Calculated properties

Calculations on RbCuPdSe5 [P21/m] with r2SCAN + SOC (remark: The undoped crystal's own electrons and holes change the coefficient by 10 μV/K or more up to 10¹⁸ per cm³ at 900 K, and the second set's often at heavier doping and lower temperature too. Those values hang on the gap, and on giving electrons and holes the same relaxation time. r2SCAN usually makes a gap too narrow. HSE06 gives these bands a gap of 1.75 eV) yield an undoped conductivity σ divided by scattering time τ at 600 K of 0.00018 ×10¹⁸ per Ω m s and an undoped conductivity σ divided by scattering time τ at 900 K of 0.010 ×10¹⁸ per Ω m s. With r2SCAN + SOC, we obtain for BiIn$_{2}$S$_{4}$ [Imma, No. 74] (remark: The undoped crystal's own electrons and holes change the coefficient by 10 μV/K or more up to 10²¹ per cm³ at 300 K, up to 10²¹ at 600 K and up to 10²¹ at 900 K, and the second set's often at heavier doping and lower temperature too. Those values, of which some even have their sign reversed, hang on the overlap, and on giving electrons and holes the same relaxation time. r2SCAN can close a real gap. HSE06 gives these bands no gap) a conductivity-to-relaxation-time ratio (undoped, c direction, 300 K) of 170 ×10¹⁸ per Ω m s, a conductivity-to-relaxation-time ratio (undoped, c direction, 600 K) of 170 ×10¹⁸ per Ω m s and a conductivity-to-relaxation-time ratio (undoped, c direction, 900 K) of 160 ×10¹⁸ per Ω m s. With HSE06 + SOC, we obtain for BaCaMgTe3 [Cmcm] a ratio of a-axis electrical conductivity to relaxation time at 900 K without doping of 3.4e-05 ×10¹⁸ per Ω m s, a b-axis electrical conductivity per relaxation time σ/τ of the undoped material at 900 K of 1.9e-05 ×10¹⁸ per Ω m s and a conductivity-to-relaxation-time ratio (undoped, c direction, 900 K) of 2.1e-05 ×10¹⁸ per Ω m s. With r2SCAN + SOC, we obtain for ordered Ga$_{0.5}$Al$_{0.5}$Te [P-6m2, No. 187] (remark: The undoped crystal's own electrons and holes change the coefficient by 10 μV/K or more up to 10¹⁸ per cm³ at 900 K, and the second set's often at heavier doping and lower temperature too. Those values hang on the gap, and on giving electrons and holes the same relaxation time. r2SCAN usually makes a gap too narrow. HSE06 gives these bands a gap of 1.10 eV) an undoped conductivity σ divided by scattering time τ at 600 K of 0.0036 ×10¹⁸ per Ω m s and an undoped conductivity σ divided by scattering time τ at 900 K of 0.073 ×10¹⁸ per Ω m s. Calculations on Ba$_{2}$SrAl$_{2}$As$_{4}$ [C2/m, No. 12] with HSE06 + SOC yield an undoped conductivity σ divided by scattering time τ at 600 K of 0.0038 ×10¹⁸ per Ω m s and an undoped conductivity σ divided by scattering time τ at 900 K of 0.083 ×10¹⁸ per Ω m s. With r2SCAN + SOC, we obtain for Ba$_{4}$BiAsO [I4mm, No. 107] (remark: The undoped crystal's own electrons and holes change the coefficient by 10 μV/K or more up to 10¹⁸ per cm³ at 600 K and up to 10¹⁹ at 900 K, and the second set's often at heavier doping and lower temperature too. Those values hang on the gap, and on giving electrons and holes the same relaxation time. r2SCAN usually makes a gap too narrow. HSE06 gives these bands a gap of 0.70 eV) a ratio of a-axis electrical conductivity to relaxation time at room temperature without doping of 4.3e-05 ×10¹⁸ per Ω m s, a ratio of a-axis electrical conductivity to relaxation time at 600 K without doping of 0.021 ×10¹⁸ per Ω m s, a ratio of a-axis electrical conductivity to relaxation time at 900 K without doping of 0.21 ×10¹⁸ per Ω m s, a conductivity-to-relaxation-time ratio (undoped, c direction, 300 K) of 6.9e-06 ×10¹⁸ per Ω m s, a conductivity-to-relaxation-time ratio (undoped, c direction, 600 K) of 0.0032 ×10¹⁸ per Ω m s and a conductivity-to-relaxation-time ratio (undoped, c direction, 900 K) of 0.029 ×10¹⁸ per Ω m s. Calculations on WSeS [P-3m1, No. 164] with HSE06 + SOC yield an undoped conductivity σ divided by scattering time τ at 600 K of 0.00077 ×10¹⁸ per Ω m s and an undoped conductivity σ divided by scattering time τ at 900 K of 0.026 ×10¹⁸ per Ω m s. Calculations on Hg$_{2}$GeSe$_{4}$ [I-4, No. 82] with HSE06 + SOC yield an undoped conductivity σ divided by scattering time τ at 600 K of 4.9e-05 ×10¹⁸ per Ω m s and an undoped conductivity σ divided by scattering time τ at 900 K of 0.0041 ×10¹⁸ per Ω m s.